Relaxed structures from a DFT study of interstitial Ga at the 90° Shockley partial in Si (Fd-3m)

They can include metastable forms and reference structures, such as a clean host or a free molecule. Learned potentials proposed many of the starting structures, and made any amorphous part.

The defect in the dipole's cell (GaSi576, net moment 0.9 μB), relaxed in r2SCAN:
577
Lattice="18.8602 -18.9094 0.0129 21.0645 18.9094 -0.0214 0 0 15.3992" pbc="T T T"
Si 19.652 -16.15 0.016
Si 21.838 -15.348 0.018
Si 15.077 -12.991 0.012
Si 21.742 -12.991 0.013
Si 17.298 -12.2 0.015
Si 23.926 -12.162 0.012
Si 10.55 -9.856 0.013
Si 17.261 -9.836 0.011
Si 23.897 -9.821 0.008
Si 19.486 -9.054 0.01
Si 19.511 -6.695 0.01
Si 26.118 -6.701 -0.001
Si 8.263 -5.882 0.009
Si 15.068 -5.896 0.005
Si 21.736 -5.905 0.007
Si 28.332 -5.936 0.021
Si 28.367 -3.592 0.025
Si 34.798 -3.618 -0.003
Si 15.167 -3.531 0.004
Si 21.836 -3.548 0.006
Si 3.686 -2.759 0.019
Si 17.437 -2.757 0.004
Si 24.066 -2.756 -0.004
Si 17.738 -0.409 0.012
Si 1.098 0.398 0.026
Si 20.265 2.746 0.005
Si 34.026 2.722 -0.003
Si 7.346 2.791 0.001
Si 13.751 2.894 0.017
Si 29.306 3.444 0.005
Si 22.513 3.544 0.003
Si 15.961 3.604 0.007
Si 36.238 3.555 0.002
Si 29.364 5.84 0.014
Si 16.021 5.94 0.01
Si 22.624 5.902 0.003
Si 18.232 6.71 0.003
Si 24.867 6.679 0.004
Si 31.609 6.656 -0.01
Si 24.898 9.046 0.002
Si 11.644 9.064 -0.009
Si 18.251 9.056 0.005
Si 13.85 9.827 0.026
Si 20.461 9.846 -0.002
Si 27.132 9.829 0.013
Si 20.427 12.2 -0.005
Si 27.108 12.205 0.001
Si 16.015 12.951 -0.003
Si 22.635 12.993 -0.005
Si 22.543 15.351 -0.008
Si 18.101 16.134 -0.005
Si 3.361 -0.399 0.079
Si 7.636 0.428 0.071
Si 13.823 12.161 0.059
Si 30.582 -2.859 0.155
Si 13.354 0.612 0.262
Si 31.093 -0.605 0.639
Si 11.141 0.617 1.255
Si 33.326 -0.574 1.681
Si 11.722 -3.425 1.805
Si 10.585 2.868 1.76
Si 16.341 -16.147 1.935
Si 18.539 -15.344 1.942
Si 18.427 -12.989 1.937
Si 25.028 -12.959 1.922
Si 13.911 -12.242 1.936
Si 20.633 -12.2 1.936
Si 13.898 -9.853 1.929
Si 20.594 -9.845 1.932
Si 27.186 -9.818 1.907
Si 16.136 -9.058 1.939
Si 29.405 -9.094 1.926
Si 9.432 -9.038 1.941
Si 22.8 -9.048 1.934
Si 29.395 -6.773 1.934
Si 16.166 -6.684 1.94
Si 22.819 -6.7 1.931
Si 9.438 -6.635 1.93
Si 18.409 -5.907 1.936
Si 25.032 -5.923 1.924
Si 11.688 -5.823 1.869
Si 25.105 -3.576 1.924
Si 4.839 -3.535 1.949
Si 18.511 -3.545 1.939
Si 33.733 -2.877 1.946
Si 20.758 -2.752 1.929
Si 14.057 -2.702 1.908
Si 27.504 -0.473 1.869
Si 21.037 -0.402 1.911
Si 23.301 0.392 1.86
Si 37.737 0.404 1.907
Si 23.62 2.738 1.916
Si 4.083 2.76 1.934
Si 16.974 2.754 1.936
Si 32.747 3.432 1.899
Si 19.2 3.545 1.932
Si 25.91 3.493 1.909
Si 6.234 3.608 1.905
Si 12.719 3.73 1.921
Si 32.731 5.84 1.915
Si 19.303 5.9 1.929
Si 25.992 5.867 1.919
Si 12.74 6.038 1.931
Si 14.955 6.74 1.935
Si 21.528 6.696 1.927
Si 8.346 6.768 1.862
Si 28.271 9.029 1.936
Si 14.956 9.068 1.946
Si 21.561 9.056 1.926
Si 17.155 9.848 1.93
Si 23.785 9.845 1.925
Si 17.119 12.192 1.928
Si 23.76 12.21 1.924
Si 19.315 12.981 1.921
Si 25.984 13.008 1.926
Si 19.222 15.329 1.91
Si 21.405 16.14 1.915
Si 21.103 18.5 1.921
Si 31.588 -6.008 2.022
Si 27.319 -2.822 1.951
Si 7.062 -2.706 1.956
Si 14.534 -0.375 2.008
Si 4.487 0.414 2.001
Si 16.75 0.4 1.96
Si 30.354 2.667 1.998
Si 28.252 6.63 1.956
Si 31.562 -3.682 2.089
Si 6.799 -0.339 2.107
Si 29.682 0.325 2.251
Si 11.24 -0.342 3.462
Ga 31.847 1.073 3.616
Si 34.386 0.332 3.706
Si 9.475 3.685 3.695
Si 26.087 -9.071 3.839
Si 12.778 -9.028 3.846
Si 26.082 -6.744 3.85
Si 12.793 -6.63 3.824
Si 24.055 -2.764 3.847
Si 10.662 -2.648 3.753
Si 24.264 -0.411 3.823
Si 36.673 -0.447 3.804
Si 1.113 0.404 3.849
Si 26.473 0.371 3.779
Si 34.011 2.731 3.822
Si 13.693 2.782 3.827
Si 22.526 3.54 3.843
Si 36.254 3.54 3.836
Si 22.634 5.902 3.846
Si 9.454 6.009 3.764
Si 24.88 6.683 3.841
Si 24.915 9.059 3.844
Si 20.418 12.191 3.849
Si 27.151 12.251 3.846
Si 22.625 12.983 3.847
Si 22.525 15.339 3.842
Si 18.132 16.116 3.844
Si 19.656 -16.148 3.87
Si 21.841 -15.342 3.87
Si 15.071 -13.004 3.859
Si 21.738 -12.993 3.862
Si 17.296 -12.212 3.861
Si 23.929 -12.195 3.857
Si 10.55 -9.864 3.862
Si 23.888 -9.852 3.855
Si 17.262 -9.848 3.858
Si 19.486 -9.062 3.858
Si 19.513 -6.704 3.856
Si 28.298 -6.043 3.855
Si 15.053 -5.87 3.863
Si 21.735 -5.909 3.855
Si 8.325 -5.803 3.863
Si 28.308 -3.737 3.864
Si 21.832 -3.555 3.851
Si 34.824 -3.607 3.881
Si 15.126 -3.494 3.869
Si 8.315 -3.388 3.854
Si 3.661 -2.768 3.865
Si 17.416 -2.744 3.866
Si 3.344 -0.407 3.871
Si 17.723 -0.396 3.921
Si 13.436 0.425 3.9
Si 19.99 0.395 3.871
Si 20.277 2.746 3.853
Si 26.978 2.694 3.868
Si 7.301 2.893 3.857
Si 15.909 3.553 3.857
Si 29.366 5.825 3.91
Si 15.998 5.906 3.859
Si 31.613 6.645 3.855
Si 18.214 6.688 3.852
Si 11.647 6.774 3.852
Si 18.241 9.039 3.851
Si 11.64 9.095 3.859
Si 13.858 9.819 3.878
Si 20.45 9.835 3.851
Si 27.154 9.859 3.853
Si 13.84 12.144 3.911
Si 16.021 12.958 3.862
Si 30.443 -2.871 4.019
Si 29.31 3.423 3.97
Si 7.71 0.603 4.124
Si 29.825 -0.638 4.537
Si 9.914 0.608 5.124
Si 27.628 -0.618 5.538
Si 10.452 2.852 5.627
Si 11.712 -3.434 5.738
Si 33.441 -0.439 5.726
Si 37.736 0.399 5.734
Si 8.36 6.749 5.714
Si 16.318 -16.155 5.796
Si 18.523 -15.355 5.795
Si 18.418 -12.997 5.791
Si 25.027 -12.944 5.796
Si 13.946 -12.204 5.784
Si 20.626 -12.208 5.789
Si 20.585 -9.853 5.786
Si 13.916 -9.829 5.769
Si 27.194 -9.827 5.76
Si 22.793 -9.062 5.78
Si 29.4 -9.064 5.794
Si 9.431 -9.044 5.788
Si 16.15 -9.049 5.781
Si 16.177 -6.683 5.778
Si 22.806 -6.716 5.781
Si 29.392 -6.741 5.802
Si 9.437 -6.644 5.785
Si 31.596 -5.995 5.842
Si 18.418 -5.909 5.78
Si 25.016 -5.947 5.776
Si 11.682 -5.831 5.762
Si 4.824 -3.553 5.781
Si 18.523 -3.551 5.779
Si 25.066 -3.613 5.778
Si 27.276 -2.906 5.772
Si 20.769 -2.754 5.779
Si 33.706 -2.804 5.785
Si 7.032 -2.709 5.771
Si 14.018 -2.696 5.818
Si 21.053 -0.406 5.791
Si 4.325 0.407 5.824
Si 16.591 0.407 5.844
Si 23.286 0.403 5.773
Si 16.962 2.748 5.784
Si 23.6 2.749 5.777
Si 4.086 2.772 5.784
Si 19.196 3.539 5.775
Si 25.871 3.527 5.775
Si 32.872 3.524 5.792
Si 6.243 3.63 5.801
Si 12.665 3.584 5.753
Si 12.708 5.929 5.762
Si 19.302 5.898 5.776
Si 25.977 5.892 5.775
Si 32.788 5.894 5.777
Si 14.92 6.696 5.784
Si 21.529 6.687 5.772
Si 28.232 6.663 5.805
Si 14.939 9.037 5.799
Si 21.56 9.047 5.773
Si 28.263 9.048 5.783
Si 17.147 9.817 5.777
Si 23.786 9.832 5.771
Si 17.122 12.159 5.774
Si 23.755 12.197 5.769
Si 19.312 12.977 5.777
Si 25.976 12.992 5.77
Si 19.228 15.331 5.778
Si 21.413 16.143 5.772
Si 21.131 18.507 5.757
Si 31.569 -3.669 5.894
Si 6.533 -0.374 5.883
Si 14.27 -0.335 5.946
Si 30.647 2.674 5.881
Si 31.207 0.341 6.188
Si 9.819 -0.372 7.309
Si 10.412 -2.681 7.596
Si 24.43 -0.414 7.642
Si 26.745 0.338 7.553
Si 34.52 0.381 7.622
Si 9.471 3.676 7.587
Si 9.446 5.999 7.641
Si 19.652 -16.15 7.722
Si 21.839 -15.347 7.721
Si 15.076 -12.993 7.716
Si 21.743 -12.99 7.714
Si 17.297 -12.201 7.717
Si 23.927 -12.161 7.712
Si 10.551 -9.861 7.715
Si 17.261 -9.837 7.712
Si 23.897 -9.82 7.708
Si 12.785 -9.052 7.697
Si 19.486 -9.054 7.711
Si 26.105 -9.038 7.685
Si 12.814 -6.667 7.674
Si 19.512 -6.694 7.711
Si 26.12 -6.699 7.7
Si 8.262 -5.882 7.709
Si 15.068 -5.897 7.704
Si 21.738 -5.904 7.708
Si 28.333 -5.933 7.723
Si 28.371 -3.587 7.732
Si 34.808 -3.635 7.692
Si 8.189 -3.509 7.698
Si 15.166 -3.532 7.704
Si 21.838 -3.547 7.708
Si 3.686 -2.759 7.722
Si 17.436 -2.757 7.704
Si 24.07 -2.755 7.701
Si 17.738 -0.409 7.712
Si 36.729 -0.415 7.67
Si 1.101 0.398 7.742
Si 19.972 0.399 7.694
Si 20.265 2.747 7.704
Si 27.017 2.695 7.663
Si 34.025 2.715 7.72
Si 7.346 2.791 7.701
Si 13.751 2.894 7.715
Si 29.323 3.429 7.745
Si 22.513 3.544 7.703
Si 15.96 3.604 7.705
Si 36.236 3.553 7.708
Si 29.366 5.827 7.715
Si 16.02 5.94 7.708
Si 22.624 5.901 7.702
Si 31.609 6.649 7.699
Si 11.65 6.74 7.682
Si 18.231 6.71 7.702
Si 24.867 6.678 7.703
Si 24.898 9.044 7.701
Si 11.644 9.063 7.69
Si 18.251 9.057 7.705
Si 13.849 9.828 7.724
Si 20.461 9.845 7.7
Si 27.133 9.828 7.711
Si 20.428 12.199 7.701
Si 27.108 12.204 7.7
Si 16.019 12.939 7.691
Si 22.636 12.992 7.697
Si 22.544 15.35 7.697
Si 18.106 16.13 7.692
Si 3.362 -0.399 7.786
Si 7.635 0.428 7.772
Si 13.823 12.162 7.756
Si 30.588 -2.863 7.861
Si 13.353 0.612 7.961
Si 31.133 -0.63 8.395
Si 11.141 0.617 8.954
Si 33.342 -0.607 9.376
Si 11.722 -3.425 9.505
Si 10.585 2.868 9.459
Si 16.331 -16.146 9.645
Si 18.532 -15.345 9.645
Si 18.426 -12.989 9.639
Si 25.028 -12.959 9.623
Si 13.898 -12.253 9.637
Si 20.633 -12.198 9.637
Si 13.893 -9.861 9.629
Si 20.596 -9.843 9.633
Si 27.186 -9.819 9.606
Si 16.132 -9.063 9.638
Si 29.405 -9.096 9.626
Si 9.432 -9.038 9.641
Si 22.804 -9.043 9.634
Si 29.396 -6.776 9.633
Si 16.163 -6.688 9.64
Si 22.827 -6.693 9.631
Si 9.437 -6.636 9.629
Si 18.408 -5.909 9.637
Si 25.041 -5.91 9.625
Si 11.687 -5.824 9.568
Si 25.126 -3.559 9.627
Si 18.511 -3.546 9.639
Si 33.745 -2.899 9.634
Si 20.758 -2.753 9.63
Si 14.056 -2.702 9.607
Si 21.038 -0.402 9.613
Si 27.597 -0.43 9.586
Si 23.304 0.391 9.565
Si 37.712 0.402 9.621
Si 23.621 2.738 9.616
Si 4.084 2.76 9.635
Si 16.973 2.755 9.635
Si 32.731 3.391 9.629
Si 19.198 3.547 9.631
Si 25.912 3.493 9.613
Si 6.235 3.608 9.605
Si 12.719 3.73 9.62
Si 32.723 5.805 9.619
Si 19.302 5.902 9.629
Si 25.992 5.868 9.618
Si 12.74 6.037 9.63
Si 14.955 6.74 9.634
Si 21.527 6.696 9.627
Si 8.346 6.768 9.562
Si 28.271 9.028 9.634
Si 14.955 9.068 9.645
Si 21.56 9.055 9.628
Si 17.155 9.848 9.63
Si 23.785 9.844 9.625
Si 17.117 12.191 9.631
Si 23.76 12.209 9.625
Si 19.311 12.986 9.624
Si 25.983 13.007 9.626
Si 19.213 15.337 9.619
Si 21.399 16.141 9.618
Si 21.085 18.5 9.629
Si 31.59 -6.014 9.722
Si 4.839 -3.536 9.65
Si 27.343 -2.787 9.658
Si 7.062 -2.706 9.657
Si 14.533 -0.375 9.707
Si 4.489 0.414 9.706
Si 16.748 0.401 9.659
Si 30.383 2.645 9.725
Si 28.252 6.629 9.654
Si 31.57 -3.689 9.794
Si 6.801 -0.339 9.809
Si 29.791 0.344 10.025
Si 11.24 -0.342 11.161
Si 34.256 0.34 11.391
Si 9.476 3.684 11.394
Si 26.088 -9.07 11.538
Si 12.777 -9.03 11.545
Si 26.086 -6.742 11.549
Si 12.793 -6.631 11.523
Si 24.061 -2.76 11.546
Si 10.663 -2.648 11.453
Si 24.282 -0.408 11.522
Si 36.568 -0.418 11.492
Si 26.498 0.372 11.475
Si 33.988 2.706 11.525
Si 13.693 2.783 11.527
Si 22.524 3.54 11.541
Si 36.213 3.533 11.536
Si 22.634 5.902 11.546
Si 9.454 6.008 11.463
Si 24.879 6.684 11.541
Si 24.915 9.059 11.544
Si 27.151 12.251 11.545
Si 22.623 12.984 11.547
Si 22.521 15.34 11.543
Si 18.108 16.144 11.542
Si 19.654 -16.147 11.569
Si 21.84 -15.342 11.57
Si 15.067 -13.01 11.557
Si 21.738 -12.992 11.562
Si 17.29 -12.214 11.561
Si 23.929 -12.194 11.557
Si 10.55 -9.867 11.56
Si 23.889 -9.851 11.555
Si 17.261 -9.85 11.558
Si 19.485 -9.062 11.557
Si 19.514 -6.703 11.556
Si 28.301 -6.04 11.553
Si 15.052 -5.871 11.562
Si 21.737 -5.907 11.554
Si 8.325 -5.802 11.562
Si 28.32 -3.733 11.562
Si 21.836 -3.553 11.55
Si 34.815 -3.61 11.586
Si 15.125 -3.495 11.568
Si 8.316 -3.388 11.553
Si 3.658 -2.768 11.565
Si 17.415 -2.744 11.565
Si 3.338 -0.407 11.572
Si 17.721 -0.396 11.62
Si 1.104 0.403 11.55
Si 13.436 0.425 11.599
Si 19.987 0.396 11.57
Si 20.275 2.747 11.552
Si 26.984 2.697 11.571
Si 7.303 2.893 11.556
Si 15.909 3.554 11.556
Si 29.359 5.825 11.609
Si 15.998 5.907 11.558
Si 31.608 6.64 11.55
Si 18.213 6.69 11.553
Si 11.647 6.773 11.551
Si 18.239 9.041 11.553
Si 11.639 9.093 11.558
Si 13.857 9.816 11.579
Si 20.449 9.838 11.552
Si 27.153 9.859 11.551
Si 13.839 12.139 11.612
Si 20.415 12.194 11.55
Si 16.018 12.957 11.566
Si 30.454 -2.869 11.724
Si 29.317 3.428 11.668
Si 7.713 0.603 11.824
Si 29.89 -0.619 12.228
Si 9.916 0.608 12.824
Si 27.677 -0.617 13.22
Si 10.453 2.853 13.327
Si 11.713 -3.434 13.438
Si 33.408 -0.429 13.423
Si 37.695 0.395 13.414
Si 8.36 6.748 13.413
Si 21.104 18.508 13.448
Si 16.306 -16.155 13.484
Si 18.515 -15.357 13.491
Si 18.416 -12.998 13.488
Si 25.027 -12.944 13.495
Si 13.942 -12.205 13.481
Si 20.625 -12.208 13.487
Si 20.585 -9.853 13.485
Si 13.914 -9.83 13.469
Si 27.194 -9.828 13.459
Si 22.793 -9.061 13.479
Si 29.399 -9.066 13.493
Si 9.431 -9.043 13.486
Si 16.148 -9.049 13.48
Si 16.176 -6.683 13.477
Si 22.808 -6.715 13.48
Si 29.392 -6.744 13.5
Si 9.436 -6.643 13.484
Si 31.597 -6 13.544
Si 18.418 -5.908 13.479
Si 25.019 -5.945 13.474
Si 11.682 -5.831 13.462
Si 4.824 -3.553 13.479
Si 18.523 -3.551 13.477
Si 25.073 -3.61 13.476
Si 27.283 -2.899 13.464
Si 20.768 -2.754 13.476
Si 33.697 -2.791 13.488
Si 7.032 -2.709 13.47
Si 14.018 -2.696 13.517
Si 21.052 -0.406 13.486
Si 4.327 0.408 13.52
Si 16.59 0.407 13.544
Si 23.284 0.404 13.464
Si 16.961 2.749 13.483
Si 4.087 2.772 13.481
Si 23.597 2.75 13.475
Si 19.195 3.539 13.475
Si 25.867 3.529 13.471
Si 32.855 3.516 13.475
Si 6.243 3.63 13.499
Si 12.666 3.584 13.454
Si 12.708 5.93 13.462
Si 19.301 5.898 13.476
Si 25.976 5.894 13.476
Si 32.785 5.888 13.47
Si 14.921 6.696 13.484
Si 21.529 6.687 13.472
Si 28.229 6.669 13.502
Si 14.939 9.036 13.5
Si 21.56 9.047 13.472
Si 28.261 9.053 13.484
Si 17.145 9.821 13.48
Si 23.785 9.833 13.471
Si 17.118 12.164 13.479
Si 23.755 12.198 13.468
Si 19.306 12.987 13.474
Si 25.976 12.992 13.469
Si 19.215 15.344 13.47
Si 21.404 16.145 13.469
Si 31.571 -3.677 13.596
Si 6.535 -0.374 13.581
Si 14.269 -0.335 13.645
Si 30.632 2.683 13.572
Si 31.219 0.376 13.859
Si 9.82 -0.372 15.009
Si 26.735 0.333 15.219
Si 10.413 -2.68 15.295
Si 24.423 -0.414 15.332
Si 34.509 0.389 15.308
Si 9.471 3.677 15.287
Si 9.446 5.999 15.34
Si 12.786 -9.049 15.396
Si 26.104 -9.04 15.384
Si 12.815 -6.666 15.374
Si 8.19 -3.509 15.397
Si 36.718 -0.411 15.373
Si 19.972 0.398 15.392
Si 27.008 2.689 15.357
Si 11.65 6.741 15.382
